Calculated properties

compound	symmetry	method	total magnetic moment per atom [Bohr magnetons per atom]
Cs2HgMnCl6	No. 127	r2SCAN	0.00
ZrO2 (zirconium dioxide)	No. 74	PBE	0.00
LiLaCu2O5	No. 2	r²SCAN+rVV10	0.00
CsSH (cesium hydrosulfide)	No. 99	r2SCAN	0.00
GdIr5B3	No. 6	r2SCAN	0.00
ThAsSe	No. 14	r2SCAN	0.00
MnBr2 (manganese bromide)	No. 2	r²SCAN+rVV10	0.00
SnNb2Te4	P21/c	r²SCAN+rVV10	0.00